rev-vdW-DF2 run on HI adsorbed on Ru(0001) precovered with 2.5 acac per nm², 1.59 nm² cell, acac: acetylacetonate (remark: an adsorbed state may be short-lived; only a state on top of the layer, and a chemisorbed one may have been missed) finished: I–H bond length in the adsorbate = 1.69 angstrom